With SOGGA, we obtain for the (010) surface of Sc5Sb4Se in Immm (8.6 Å film) a work function Φ of 3.82 eV.

With PBEsol, we obtain for the (101) surface of LaRhPF in P4/nmm (10.7 Å film) a work function Φ of 3.92 eV.

Calculations on a (100)-oriented slab of Ca-Y-Zn compound CaY2Zn2 (~12 Å thick, indexed on the ordered crystal's axes) with vdW-DF-C09 yield a work function Φ of 2.56 eV.

Calculations on the (0001) facet of trigonal hafnium indium nitride Hf6In2N in P-3m1, trigonal (15.3-Å-thick slab) with vdW-DF3-opt2 yield a work function Φ of 4.46 eV.

Calculations on the (100) facet of tetragonal barium silver germanide BaAg2Ge2 in I4/mmm, tetragonal (4.6-Å-thick slab) with r²SCAN yield a work function Φ of 3.34 eV.

With r²SCAN, we obtain for a (11-20)-oriented slab of Ir-Cu-Al compound IrCu3Al6 (≈8 Å thick, Al → Ga substitution at the outermost Al sites) a work function Φ of 4.75 eV.

Calculations on the (11-20) surface of InVSe2 in P-6m2 (4.9 Å film) with LDA yield a work function Φ of 4.88 eV.

With PBEsol, we obtain for a (110)-oriented slab of Mg-Pd-Zn compound Mg3PdZn (film thickness ~9 Å, plane indexed on the ordered lattice, Cd replacing the outermost Mg atoms) a work function Φ of 3.95 eV.

With HISS+SOC, we obtain for the (100) facet of tetragonal Zr-Au-Al compound Zr2AuAl2 in P4/mbm, tetragonal (13.1-Å-thick slab) a work function Φ of 3.84 eV.

Calculations on a 2D sheet of monoclinic Hf4S5SeTe2 in Pm, monoclinic (1L nanosheet) with LDA (remark: doubtful) yield a work function Φ of 5.13 eV.

With HISS, we obtain for the (111) facet of cubic Pd-In compound PdIn2 in Fm-3m, cubic (18.3-Å-thick slab) a work function Φ of 4.07 eV.

Calculations on the (100) facet of tetragonal calcium rhodium cobalt phosphide CaRhCoP2 in I-4m2, tetragonal (7.8-Å-thick slab) with r²SCAN yield a work function Φ of 4.18 eV.